* BAs:Be,O ([Be] = 10^18 cm⁻³, [O] = 10^16 cm⁻³) grown at 900 °C with anion share 1: VASP (PBEsol) (remark: an upper limit) log10 of the solubility per cm³ 10.00
* zinc-doped CuInSe2 with a dopant concentration of 10^20.7 cm⁻³, annealed at 400 °C after growth at 550 °C, an anion share of 1, a copper share of 1 and a hydrogen partial pressure of 10^−2 bar: VASP (PBEsol) (remark: a lower limit) log10 of the solubility per cm³ 21.50
* 10^18.8 cm⁻³ Zn-doped CuGaSe2 from growth at 650 °C, Cu share 0.75 and anion share 1: VASP (PBEsol) (remark: a lower limit) log10 of the solubility per cm³ 21.50
* GeO2–SnO2 alloy (40% SnO2) doped with N to 10^18.3 cm⁻³ and grown at 700 °C, anion share 0.9 and a hydrogen partial pressure of 10^−0.5 bar: our DFT code (r2SCAN) (remark: hydrogen from H2 or its compound with the anion, whichever gives it the lower chemical potential; an upper limit) log10 of the solubility per cm³ 10.00
* ZnTe grown in a hydrogen ambient (10^0 bar, 1000 °C, anion share 0.75) with Li at a doping level of 10^18.3 cm⁻³ and given a post-growth anneal at 450 °C: HSE (33% exact exchange) defect and phase energies in mass action log10 of the solubility per cm³ 20.46, supersaturation -0.620 eV
* GaSb–46% GaAs solid solution with 10^19.62 cm⁻³ Be doping, grown at 700 °C (anion share 0.7): our DFT code (r2SCAN) log10 of the solubility per cm³ 20.51, supersaturation -0.456 eV
* GaSb:Si,O ([Si] = 10^16.5 cm⁻³, [O] = 10^17.5 cm⁻³) grown at 700 °C with anion share 0.5: VASP (PBEsol) (remark: an upper limit) log10 of the solubility per cm³ 10.00
* 10^15.1 cm⁻³ Li-doped CuBr from growth at 280 °C and anion share 1: VASP (PBEsol with hybrid band edges) (remark: a lower limit) log10 of the solubility per cm³ 21.50
* solid solution of 47 mol% GaAs in InAs, Zn-doped at a level of 10^18.7 cm⁻³, grown under hydrogen (10^−1 bar, 900 °C, anion share 0.6) and thermally annealed at 400 °C: HSE (33% exact exchange) defect and phase energies with PBEsol corrections in mass action log10 of the solubility per cm³ 20.14, supersaturation -0.625 eV
* GaSe:Cd,Te ([Cd] = 10^17.3 cm⁻³, [Te] = 10^20.7 cm⁻³) grown at 900 °C with anion share 0.8: HSE06 defect and phase energies in mass-action equilibrium log10 of the solubility per cm³ 17.74, supersaturation -0.112 eV
* 10^19.6 cm⁻³ Zn-doped GaAs from growth at 795 °C and anion share 0.6: VASP (PBEsol with hybrid band edges) log10 of the solubility per cm³ 20.06, supersaturation -0.188 eV
* GaAs:Mg,O ([Mg] = 10^17 cm⁻³, [O] = 10^15 cm⁻³) grown at 800 °C with anion share 0: VASP (PBEsol) (remark: an upper limit) log10 of the solubility per cm³ 10.00